Simulation summary

Strontium replacing gallium in zinc indium gallium oxide ZnInGaO4 [No. 160] (ordered structure, charge state -1, phonon-carrier scattering neglected, directionally averaged) was studied in HSE06 (partly with r2SCAN force constants) + T-matrix and Boltzmann transport (remark: the same calculation in r2SCAN missed its lab check on dopants that give free carriers; the defect's scattering is probably a little low; the real, disordered material conducts heat much less well), where its number density of defects degrading the 300 K lattice thermal conductivity by 10% equals 2.6e+19 cm^-3 and its number density of defects degrading the 300 K lattice thermal conductivity by 50% equals 7.5e+20 cm^-3.